Computed values

La3Co2B2N3 (I4/mmm) by r2SCAN → shear modulus 74 GPa, Young's modulus 193 GPa
CdAg<sub>2</sub>SiTe<sub>4</sub> (I-42m) by r2SCAN → density 5.70 g/cm³, energy above competing phases 5 meV/atom, cohesive energy 2.79 eV/atom